Relaxed structures from a DFT study of interstitial Ni at the 90° Shockley partial in Ge (Fd-3m)

They can include metastable forms and reference structures, such as a clean host or a free molecule. Learned potentials proposed many of the starting structures, and made any amorphous part.

The defect in the dipole's cell (Ge576Ni, charge -1, net moment 1 μB), relaxed in r2SCAN:
577
Lattice="19.6782 -19.7375 0.0104 21.9969 19.7375 -0.0297 0 0 16.0607" pbc="T T T"
Ge 20.512 -16.86 0.019
Ge 22.791 -16.023 0.015
Ge 15.744 -13.563 0.014
Ge 22.697 -13.566 0.009
Ge 18.06 -12.738 0.013
Ge 24.974 -12.701 0.005
Ge 11.008 -10.303 0.012
Ge 18.023 -10.271 0.009
Ge 24.941 -10.261 0.001
Ge 20.343 -9.453 0.005
Ge 20.369 -6.991 0.005
Ge 8.612 -6.152 0.008
Ge 15.729 -6.162 0
Ge 22.691 -6.168 -0.001
Ge 29.554 -6.229 0.009
Ge 29.568 -3.798 0.017
Ge 36.291 -3.759 0.013
Ge 8.528 -3.674 -0.001
Ge 15.829 -3.692 0
Ge 22.791 -3.707 -0.004
Ge 3.832 -2.884 0.023
Ge 18.2 -2.88 -0.002
Ge 18.514 -0.427 0.004
Ge 38.307 -0.43 -0.005
Ge 1.151 0.413 0.036
Ge 7.678 2.915 -0.005
Ge 21.152 2.867 -0.004
Ge 35.526 2.857 -0.002
Ge 14.359 3.021 0.015
Ge 30.629 3.554 -0.017
Ge 23.502 3.692 -0.006
Ge 37.84 3.707 -0.003
Ge 16.66 3.769 0.001
Ge 30.659 6.065 0.002
Ge 16.72 6.207 0.004
Ge 23.611 6.154 -0.006
Ge 33.006 6.929 -0.011
Ge 19.026 7.01 -0.004
Ge 25.956 6.959 -0.004
Ge 25.984 9.43 -0.005
Ge 12.157 9.464 -0.016
Ge 19.044 9.459 0.001
Ge 28.318 10.247 0.005
Ge 14.451 10.275 0.022
Ge 21.351 10.279 -0.008
Ge 21.314 12.736 -0.006
Ge 28.29 12.727 -0.005
Ge 16.702 13.536 -0.001
Ge 23.621 13.558 -0.009
Ge 23.525 16.019 -0.008
Ge 18.878 16.84 0.004
Ge 31.839 -2.935 0.127
Ge 3.511 -0.418 0.084
Ge 7.955 0.446 0.072
Ge 14.415 12.713 0.058
Ge 13.921 0.643 0.273
Ge 31.832 -0.498 0.549
Ge 11.604 0.65 1.306
Ge 11.044 3.003 1.841
Ge 12.196 -6.089 1.943
Ge 12.231 -3.582 1.875
Ge 28.912 -0.533 1.941
Ge 34.908 -0.524 1.896
Ge 24.328 0.393 1.929
Ge 8.72 7.071 1.936
Ge 17.056 -16.856 2.032
Ge 19.348 -16.02 2.028
Ge 19.24 -13.562 2.019
Ge 26.129 -13.527 1.998
Ge 14.531 -12.778 2.023
Ge 21.54 -12.737 2.015
Ge 14.515 -10.288 2.011
Ge 21.5 -10.281 2.01
Ge 28.378 -10.244 1.98
Ge 16.849 -9.456 2.019
Ge 30.692 -9.485 2.001
Ge 9.84 -9.447 2.023
Ge 23.8 -9.448 2.01
Ge 30.679 -7.064 2.009
Ge 16.877 -6.98 2.021
Ge 23.821 -6.999 2.007
Ge 9.843 -6.936 2.011
Ge 19.219 -6.168 2.015
Ge 26.126 -6.184 1.998
Ge 5.035 -3.696 2.037
Ge 19.322 -3.702 2.017
Ge 26.201 -3.737 1.995
Ge 35.17 -2.959 2.036
Ge 21.668 -2.877 2.004
Ge 28.501 -2.949 2.025
Ge 7.356 -2.832 2.045
Ge 14.674 -2.819 1.986
Ge 21.957 -0.422 1.984
Ge 17.486 0.424 2.035
Ge 39.398 0.419 2.005
Ge 31.76 2.706 2.028
Ge 24.664 2.845 1.985
Ge 4.271 2.883 2.017
Ge 17.718 2.882 2.012
Ge 27.066 3.619 1.975
Ge 34.188 3.574 1.99
Ge 20.04 3.704 2.006
Ge 6.515 3.767 1.981
Ge 13.273 3.901 1.996
Ge 27.135 6.104 1.987
Ge 34.196 6.084 1.994
Ge 20.145 6.163 2.003
Ge 13.3 6.307 2.008
Ge 29.498 6.898 2.025
Ge 15.607 7.045 2.011
Ge 22.468 6.988 2
Ge 29.511 9.408 2.007
Ge 15.606 9.475 2.022
Ge 22.499 9.451 2.002
Ge 17.9 10.289 2.007
Ge 24.823 10.271 2
Ge 17.859 12.734 2.009
Ge 24.795 12.739 2.002
Ge 20.152 13.554 2.002
Ge 27.117 13.571 2.002
Ge 20.055 16.003 1.999
Ge 22.335 16.844 1.997
Ge 22.039 19.309 1.999
Ge 32.951 -6.21 2.087
Ge 15.174 -0.387 2.082
Ge 4.68 0.431 2.093
Ge 32.89 -3.767 2.155
Ge 7.092 -0.359 2.199
Ni 30.955 0.399 2.398
Ge 33.066 0.7 3.101
Ge 11.74 -0.359 3.608
Ge 11.128 -2.768 3.909
Ge 27.677 0.325 3.887
Ge 36.042 0.348 3.92
Ge 9.89 3.856 3.862
Ge 9.876 6.28 3.92
Ge 20.521 -16.855 4.037
Ge 22.798 -16.014 4.035
Ge 15.745 -13.586 4.025
Ge 22.695 -13.563 4.024
Ge 18.06 -12.75 4.027
Ge 24.981 -12.731 4.016
Ge 11.006 -10.315 4.027
Ge 18.025 -10.284 4.021
Ge 24.938 -10.288 4.013
Ge 20.344 -9.462 4.019
Ge 27.229 -9.466 3.996
Ge 13.334 -9.436 4.009
Ge 20.372 -7.001 4.017
Ge 27.226 -7.04 4.005
Ge 13.348 -6.93 3.986
Ge 29.535 -6.302 4.013
Ge 22.689 -6.171 4.014
Ge 8.681 -6.064 4.03
Ge 15.71 -6.134 4.026
Ge 29.549 -3.9 4.016
Ge 15.783 -3.651 4.033
Ge 22.789 -3.715 4.009
Ge 36.328 -3.747 4.043
Ge 8.669 -3.541 4.024
Ge 3.802 -2.892 4.035
Ge 18.176 -2.865 4.026
Ge 25.107 -2.892 4.001
Ge 3.485 -0.427 4.041
Ge 25.349 -0.438 3.971
Ge 38.369 -0.447 4.037
Ge 1.159 0.419 4.023
Ge 20.863 0.413 4.027
Ge 28.177 2.759 4.009
Ge 35.504 2.8 3.974
Ge 14.294 2.909 3.979
Ge 21.165 2.868 4.008
Ge 7.626 3.015 4.016
Ge 16.605 3.716 4.014
Ge 23.517 3.689 3.992
Ge 37.825 3.682 4.002
Ge 16.697 6.171 4.015
Ge 23.624 6.157 4
Ge 33.001 6.913 4.005
Ge 19.008 6.987 4.009
Ge 25.972 6.964 3.991
Ge 12.163 7.078 4.012
Ge 19.034 9.44 4.009
Ge 26.003 9.446 3.999
Ge 12.154 9.497 4.018
Ge 14.46 10.276 4.03
Ge 21.34 10.267 4.01
Ge 28.343 10.28 4.006
Ge 21.305 12.724 4.011
Ge 28.338 12.779 4.004
Ge 16.717 13.546 4.024
Ge 23.608 13.548 4.007
Ge 23.505 16.007 4.007
Ge 18.922 16.831 4.018
Ge 18.492 -0.41 4.083
Ge 14.033 0.445 4.061
Ge 30.635 3.49 4.085
Ge 30.656 6.026 4.051
Ge 14.436 12.706 4.056
Ge 31.753 -2.939 4.189
Ge 8.055 0.626 4.302
Ge 31.123 -0.57 4.605
Ge 10.364 0.64 5.344
Ge 28.865 -0.643 5.773
Ge 34.924 -0.442 5.948
Ge 10.926 2.983 5.87
Ge 17.045 -16.862 6.046
Ge 19.341 -16.027 6.048
Ge 19.235 -13.568 6.039
Ge 26.127 -13.512 6.038
Ge 14.556 -12.75 6.026
Ge 21.536 -12.743 6.035
Ge 14.527 -10.271 6.013
Ge 21.493 -10.288 6.03
Ge 28.386 -10.257 5.998
Ge 9.836 -9.454 6.033
Ge 16.859 -9.452 6.025
Ge 23.795 -9.461 6.021
Ge 30.685 -9.456 6.034
Ge 16.887 -6.982 6.021
Ge 23.809 -7.015 6.022
Ge 30.678 -7.036 6.039
Ge 9.841 -6.947 6.034
Ge 19.226 -6.17 6.023
Ge 26.112 -6.209 6.014
Ge 12.188 -6.097 6.009
Ge 26.167 -3.775 6.014
Ge 5.017 -3.717 6.032
Ge 19.333 -3.708 6.021
Ge 12.217 -3.592 5.985
Ge 28.466 -3.025 6.002
Ge 21.678 -2.878 6.018
Ge 35.17 -2.911 6.034
Ge 7.317 -2.828 6.021
Ge 21.974 -0.425 6.026
Ge 24.308 0.413 5.996
Ge 39.461 0.423 6.031
Ge 4.276 2.895 6.032
Ge 17.703 2.876 6.024
Ge 24.638 2.864 6.008
Ge 34.321 3.644 6.012
Ge 13.235 3.746 5.995
Ge 20.036 3.698 6.013
Ge 27.019 3.659 5.99
Ge 6.525 3.79 6.044
Ge 27.116 6.132 6.007
Ge 34.236 6.122 6.006
Ge 13.269 6.192 6.003
Ge 20.142 6.16 6.016
Ge 29.474 6.932 6.024
Ge 8.735 7.048 5.955
Ge 15.572 7.003 6.021
Ge 22.469 6.978 6.009
Ge 15.588 9.447 6.034
Ge 22.498 9.441 6.014
Ge 29.501 9.427 6.017
Ge 17.893 10.257 6.018
Ge 24.822 10.256 6.01
Ge 17.865 12.7 6.017
Ge 24.789 12.724 6.011
Ge 20.153 13.545 6.024
Ge 27.107 13.553 6.01
Ge 20.066 15.998 6.027
Ge 22.347 16.845 6.023
Ge 22.111 19.318 6.033
Ge 32.972 -6.242 6.078
Ge 32.939 -3.818 6.119
Ge 14.627 -2.817 6.066
Ge 6.809 -0.388 6.13
Ge 4.506 0.427 6.076
Ge 17.314 0.431 6.092
Ge 32.007 2.75 6.095
Ge 14.889 -0.348 6.201
Ge 32.588 0.32 6.372
Ge 10.23 -0.392 7.621
Ge 27.894 0.338 7.848
Ge 10.849 -2.806 7.916
Ge 36.038 0.371 7.948
Ge 9.893 3.842 7.911
Ge 15.738 -13.572 8.042
Ge 22.703 -13.561 8.042
Ge 18.056 -12.742 8.045
Ge 24.98 -12.694 8.038
Ge 11.007 -10.31 8.041
Ge 18.021 -10.275 8.04
Ge 24.949 -10.252 8.032
Ge 13.342 -9.463 8.022
Ge 20.342 -9.454 8.037
Ge 27.25 -9.432 8.006
Ge 13.373 -6.973 8
Ge 20.368 -6.991 8.036
Ge 27.267 -6.993 8.019
Ge 8.61 -6.15 8.038
Ge 15.726 -6.164 8.031
Ge 22.691 -6.167 8.031
Ge 29.574 -6.19 8.042
Ge 36.318 -3.79 8.018
Ge 8.527 -3.673 8.03
Ge 15.827 -3.693 8.031
Ge 22.792 -3.705 8.031
Ge 29.606 -3.745 8.044
Ge 18.198 -2.88 8.029
Ge 25.122 -2.882 8.018
Ge 18.514 -0.426 8.036
Ge 25.482 -0.435 7.957
Ge 38.349 -0.437 8.013
Ge 20.847 0.416 8.013
Ge 28.202 2.8 7.97
Ge 35.531 2.811 8.028
Ge 7.678 2.914 8.027
Ge 21.151 2.869 8.025
Ge 14.359 3.02 8.044
Ge 30.626 3.56 8.021
Ge 23.501 3.694 8.017
Ge 37.834 3.699 8.031
Ge 16.659 3.772 8.029
Ge 30.651 6.066 8.022
Ge 16.718 6.211 8.031
Ge 23.61 6.156 8.022
Ge 9.868 6.264 7.963
Ge 33 6.919 8.008
Ge 12.166 7.039 8.005
Ge 19.026 7.011 8.025
Ge 25.956 6.958 8.018
Ge 25.983 9.43 8.022
Ge 12.159 9.46 8.012
Ge 19.044 9.459 8.03
Ge 28.317 10.245 8.028
Ge 14.456 10.265 8.047
Ge 21.352 10.275 8.025
Ge 21.316 12.731 8.031
Ge 28.289 12.726 8.022
Ge 16.716 13.513 8.019
Ge 23.622 13.555 8.025
Ge 23.527 16.015 8.029
Ge 18.895 16.832 8.024
Ge 20.523 -16.857 8.058
Ge 22.8 -16.018 8.051
Ge 3.833 -2.886 8.059
Ge 3.528 -0.419 8.136
Ge 1.178 0.417 8.104
Ge 7.953 0.445 8.105
Ge 14.427 12.698 8.076
Ge 31.918 -2.976 8.173
Ge 13.921 0.642 8.302
Ge 32.491 -0.634 8.689
Ge 11.604 0.649 9.335
Ge 34.784 -0.627 9.782
Ge 12.23 -3.582 9.904
Ge 11.045 3.002 9.871
Ge 19.238 -13.562 10.05
Ge 26.13 -13.529 10.029
Ge 14.504 -12.804 10.047
Ge 21.54 -12.735 10.046
Ge 14.5 -10.306 10.039
Ge 21.502 -10.278 10.041
Ge 28.377 -10.249 10.009
Ge 16.838 -9.469 10.049
Ge 30.69 -9.494 10.028
Ge 9.838 -9.446 10.049
Ge 23.805 -9.442 10.04
Ge 30.68 -7.077 10.033
Ge 23.829 -6.99 10.037
Ge 9.842 -6.935 10.04
Ge 19.213 -6.173 10.045
Ge 26.138 -6.171 10.027
Ge 12.195 -6.088 9.972
Ge 19.316 -3.705 10.048
Ge 26.225 -3.718 10.027
Ge 35.214 -3.018 10.048
Ge 21.663 -2.878 10.035
Ge 14.673 -2.818 10.015
Ge 28.78 -0.455 9.97
Ge 21.947 -0.422 10.02
Ge 24.316 0.402 9.966
Ge 39.367 0.412 10.048
Ge 17.716 2.885 10.041
Ge 24.653 2.854 10.016
Ge 34.172 3.519 10.021
Ge 27.051 3.634 10.006
Ge 20.04 3.707 10.036
Ge 6.518 3.767 10.013
Ge 13.274 3.899 10.025
Ge 34.159 6.042 10.016
Ge 27.128 6.116 10.019
Ge 20.144 6.165 10.034
Ge 13.301 6.304 10.037
Ge 29.492 6.91 10.046
Ge 15.608 7.044 10.041
Ge 22.468 6.988 10.031
Ge 8.72 7.067 9.966
Ge 22.499 9.45 10.036
Ge 29.507 9.415 10.033
Ge 17.901 10.286 10.04
Ge 24.823 10.267 10.031
Ge 17.858 12.73 10.043
Ge 24.796 12.736 10.035
Ge 20.149 13.555 10.037
Ge 27.117 13.568 10.033
Ge 20.046 16.006 10.035
Ge 22.329 16.842 10.033
Ge 22.021 19.305 10.049
Ge 17.052 -16.86 10.059
Ge 19.346 -16.02 10.06
Ge 16.869 -6.988 10.051
Ge 32.966 -6.279 10.126
Ge 5.036 -3.699 10.071
Ge 28.538 -2.918 10.059
Ge 7.356 -2.833 10.077
Ge 15.173 -0.386 10.111
Ge 4.692 0.432 10.138
Ge 17.484 0.427 10.064
Ge 31.702 2.756 10.106
Ge 4.277 2.882 10.052
Ge 15.607 9.473 10.053
Ge 32.948 -3.859 10.178
Ge 7.099 -0.36 10.236
Ge 31.076 0.35 10.394
Ge 11.741 -0.359 11.637
Ge 11.129 -2.768 11.94
Ge 35.746 0.345 11.9
Ge 9.893 3.854 11.893
Ge 24.98 -12.731 12.046
Ge 24.938 -10.288 12.043
Ge 20.341 -9.465 12.048
Ge 27.23 -9.468 12.024
Ge 13.333 -9.436 12.037
Ge 20.37 -7.002 12.046
Ge 27.228 -7.041 12.034
Ge 13.347 -6.93 12.014
Ge 29.538 -6.31 12.035
Ge 22.689 -6.17 12.042
Ge 29.557 -3.906 12.045
Ge 22.79 -3.712 12.037
Ge 25.111 -2.889 12.029
Ge 25.336 -0.431 12.007
Ge 38.169 -0.437 12.001
Ge 27.656 0.364 11.964
Ge 35.488 2.82 12.008
Ge 14.295 2.909 12.01
Ge 21.161 2.87 12.04
Ge 7.63 3.013 12.047
Ge 16.605 3.717 12.045
Ge 23.514 3.692 12.027
Ge 37.812 3.678 12.022
Ge 16.697 6.172 12.048
Ge 23.622 6.159 12.033
Ge 9.876 6.277 11.95
Ge 32.997 6.918 12.032
Ge 19.007 6.989 12.042
Ge 25.971 6.965 12.029
Ge 12.163 7.072 12.042
Ge 19.031 9.442 12.045
Ge 26.003 9.446 12.033
Ge 12.153 9.489 12.047
Ge 21.338 10.269 12.044
Ge 28.342 10.281 12.037
Ge 21.3 12.727 12.046
Ge 28.339 12.779 12.035
Ge 23.606 13.547 12.04
Ge 23.5 16.005 12.04
Ge 18.892 16.848 12.044
Ge 20.52 -16.857 12.067
Ge 22.797 -16.015 12.065
Ge 15.728 -13.59 12.051
Ge 22.694 -13.564 12.054
Ge 18.049 -12.756 12.054
Ge 11.005 -10.31 12.052
Ge 18.02 -10.289 12.051
Ge 8.682 -6.064 12.06
Ge 15.708 -6.134 12.055
Ge 36.32 -3.765 12.087
Ge 15.781 -3.651 12.063
Ge 8.671 -3.543 12.055
Ge 3.799 -2.895 12.067
Ge 18.172 -2.865 12.056
Ge 3.479 -0.429 12.076
Ge 18.486 -0.409 12.113
Ge 1.149 0.417 12.059
Ge 14.034 0.446 12.091
Ge 20.855 0.415 12.06
Ge 28.158 2.799 12.052
Ge 30.6 3.578 12.134
Ge 30.64 6.077 12.089
Ge 14.462 10.255 12.072
Ge 14.438 12.679 12.108
Ge 16.71 13.531 12.063
Ge 31.784 -3 12.188
Ge 8.064 0.625 12.336
Ge 31.209 -0.646 12.683
Ge 10.369 0.64 13.377
Ge 28.907 -0.656 13.781
Ge 10.928 2.983 13.902
Ge 14.527 -10.268 14.043
Ge 28.383 -10.26 14.027
Ge 23.793 -9.463 14.049
Ge 23.808 -7.015 14.05
Ge 26.112 -6.208 14.041
Ge 12.189 -6.096 14.039
Ge 26.166 -3.772 14.041
Ge 19.332 -3.708 14.049
Ge 12.218 -3.592 14.015
Ge 28.471 -3.038 14.028
Ge 21.676 -2.878 14.046
Ge 34.848 -0.455 14.027
Ge 24.302 0.412 14.037
Ge 39.341 0.406 14.012
Ge 24.634 2.863 14.044
Ge 13.237 3.747 14.027
Ge 20.036 3.698 14.046
Ge 27.014 3.66 14.05
Ge 34.31 3.67 14.04
Ge 27.115 6.134 14.048
Ge 34.23 6.143 14.038
Ge 13.269 6.192 14.035
Ge 20.142 6.16 14.048
Ge 8.734 7.045 13.984
Ge 22.469 6.978 14.043
Ge 22.498 9.441 14.046
Ge 24.822 10.256 14.043
Ge 24.789 12.724 14.042
Ge 27.109 13.551 14.041
Ge 22.035 19.314 14.033
Ge 17.024 -16.866 14.068
Ge 19.327 -16.034 14.07
Ge 19.227 -13.573 14.065
Ge 26.126 -13.514 14.068
Ge 14.555 -12.747 14.058
Ge 21.531 -12.748 14.062
Ge 21.491 -10.29 14.059
Ge 9.837 -9.452 14.064
Ge 16.859 -9.451 14.055
Ge 30.684 -9.465 14.061
Ge 16.886 -6.981 14.051
Ge 30.671 -7.047 14.067
Ge 9.842 -6.946 14.063
Ge 19.226 -6.17 14.052
Ge 32.961 -6.244 14.118
Ge 5.018 -3.719 14.061
Ge 35.145 -2.916 14.074
Ge 7.319 -2.83 14.051
Ge 14.627 -2.816 14.097
Ge 21.969 -0.424 14.055
Ge 4.512 0.427 14.101
Ge 17.311 0.431 14.124
Ge 31.986 2.802 14.1
Ge 4.277 2.894 14.061
Ge 17.703 2.876 14.056
Ge 6.525 3.789 14.073
Ge 29.469 6.947 14.074
Ge 15.574 7 14.058
Ge 15.589 9.442 14.077
Ge 29.498 9.437 14.055
Ge 17.89 10.261 14.056
Ge 17.857 12.707 14.061
Ge 20.142 13.559 14.053
Ge 20.046 16.017 14.057
Ge 22.333 16.847 14.05
Ge 32.915 -3.816 14.171
Ge 6.812 -0.39 14.159
Ge 14.887 -0.347 14.232
Ge 32.552 0.39 14.406
Ge 10.233 -0.393 15.653
Ge 10.85 -2.807 15.947
Ge 27.938 0.282 15.914
Ge 9.893 3.843 15.942
Ge 27.24 -9.446 16.035
Ge 13.375 -6.971 16.03
Ge 27.247 -7.011 16.05
Ge 25.116 -2.881 16.045
Ge 25.504 -0.438 15.977
Ge 20.847 0.414 16.044
Ge 35.993 0.416 15.988
Ge 28.215 2.759 16.007
Ge 9.867 6.265 15.994
Ge 12.165 7.042 16.037
Ge 13.346 -9.459 16.054
